Crystal & Space group & Functional & Result \\
\hline
Rb5I4Br & Amm2 & r2SCAN meta-GGA & formation energy -1.74 eV per atom \\
Rb$_2$LiCrF$_5$ & I4/mmm & r2SCAN+U+rVV10 & formation energy -2.95 eV per atom \\
CsAg$_2$PS$_4$ & I222 & HSE06 hybrid DFT & calculated least direct gap 2.55 eV \\
CdFeO$_3$ & Pnma & r2SCAN meta-GGA & density 6.88 g/cm³; cohesive energy 4.20 eV/atom; states at Fermi level 0.084 per eV per atom \\